Calculated properties

HfAu8 in I4/mmm
functional: r2SCAN meta-GGA
volume per atom: 18 Å³/atom

Mn4YCa3O12 in Pm
functional: r2SCAN+U
resistivity–mean free path product along the worst axis: 50.0 ×10⁻¹⁶ Ω m²
spin polarization P of the electric current: 100 %

CuLi4At5 in R3m
functional: r2SCAN+rVV10
energy separation between the two highest valence bands: 0.00 eV

Ga2Au4Ca in I4/mmm
functional: r2SCAN meta-GGA
density of states at the Fermi energy including spin-orbit interaction: 0.31 per eV per atom

V5O4(BO3)2 in P21212
functional: r2SCAN+U
energy above the convex hull: 39 meV per atom
density ρ: 4.19 g/cm3

CeFeSiN in P4/nmm
functional: HSE06 hybrid DFT
calculated E_gap: 0.0 eV

Sr6AsN2I3 in C2/m
functional: r2SCAN+rVV10
average Bader volume of Sr: 20.0 Å^3
average Bader volume of As: 42.6 Å^3
average Bader volume of N: 24.6 Å^3
average Bader volume of I: 46.7 Å^3

In2Pd3Mg2 in R-3m
functional: r2SCAN meta-GGA
elastic constant C11: 169 GPa
elastic constant C12: 86.7 GPa
elastic constant C13: 60.4 GPa
elastic constant C33: 128 GPa
elastic constant C44: 37.8 GPa
elastic constant C14: 0.8 GPa

MgNiSn4 in I4/mcm
functional: r2SCAN meta-GGA
resistivity–mean free path product along the worst axis: 19.4 ×10⁻¹⁶ Ω m²

Au2CaBa2 in P4/mbm
functional: r2SCAN meta-GGA
unscreened Drude plasma energy: 2.58 eV
lowest principal unscreened plasma frequency: 2.49 eV
lowest plasmon energy: 3.11 eV
photon-energy span of the clear window above the plasmon: 0.00 eV
plasmonic figure of merit −ε′/ε″ at 633 nm: 0.85
solar absorptance of an opaque sample: 37 %

FeMnTi6 in I4/mmm
functional: r2SCAN meta-GGA
average Bader volume of Ti: 14.1 Å^3
average Bader volume of Mn: 17.9 Å^3
average Bader volume of Fe: 18.7 Å^3

LaRuPN in P4/nmm
functional: r2SCAN meta-GGA
ω_p: 3.78 eV
root-mean-square Fermi velocity: 5.42 ×10⁵ m/s
ρ·λ: 19.1 ×10⁻¹⁶ Ω m²
ω_p,min: 3.70 eV
largest principal value of ω_p: 3.81 eV
product of resistivity and electron mean free path along the most favourable axis: 18.2 ×10⁻¹⁶ Ω m²